DFT results

Q: What does r2SCAN+rVV10//rev-vdW-DF2 give for the dissociation of adsorbed MoBr4 into adsorbed MoBr3 and Br on I-precovered Mo(110) (5.3 I atoms per nm²) (supercell area of 1.12 nm²) (remark: the same calculation in rev-vdW-DF2 missed its lab check on clean surfaces' barriers; the barrier may be too high, as the path starts above the reactants' lowest state; the layer rearranges into a higher form than its reference, and a lower one may exist; the barrier may be too low, as DFT didn't follow the whole path; the clean surface's value is doubtful)?
A: The energy of the transition state less that on the clean surface, both relative to the gas is 4.88 eV.

Q: What does r2SCAN+rVV10//rev-vdW-DF2 give for the reaction of adsorbed H2 with adsorbed Cl to give adsorbed HCl and adsorbed H on Ru(0001) pre-covered with 6.9 Cl atoms per nm² (supercell area of 1.02 nm²) (remark: the same calculation in rev-vdW-DF2 missed its lab check on clean surfaces' barriers; it binds differently on the clean surface; the clean surface's value is doubtful)?
A: The energy of the transition state less that on the clean surface, both relative to the gas is 1.22 eV.